Simulation summary

compound & symmetry & theory & calculated band gap [eV] \\
\hline
monoclinic CuV(PO₄)₂ & P2₁/m & r2SCAN meta-GGA & 0.60 \\
trigonal Cu₃PO₄ & P-3m1 & HSE06 hybrid DFT & 1.88 \\
cubic silver vanadium telluride Ag₃VTe₄ & P-43m & HSE06 hybrid DFT & 1.19 \\
cubic Zn₄GeSiO₈ & F-43m & evGW0 & 5.00 \\
triclinic magnesium hafnium oxide Mg₃Hf₅O₁₃ & P1 & HSE06 hybrid DFT & 6.14 \\
trigonal cerium thorium oxide CeThO₄ & P-3m1 & r2SCAN+rVV10 & 1.81 \\
triclinic Mg₁₃Cd₇Zn₁₄GeSe₃₅ & P1 & HSEsol & 1.49 \\
rhombohedral nickel rhodium oxide NiRhO₃ & R3c & r2SCAN meta-GGA & 0.00 \\
Mg2Sc2Ti2O9 & P-3c1 & HSE06 hybrid DFT & 5.58 \\
monoclinic BaSrTaWO₃N₃ & Cc & r2SCAN+rVV10 & 0.25 \\
tetragonal cesium tin chloride Cs₃Sn₂Cl₇ & I4/mmm & HSE06 hybrid DFT & 1.76 \\
trigonal scandium hafnium nitride ScHf₆N₉ & P-31m & HSE06 hybrid DFT & 2.38 \\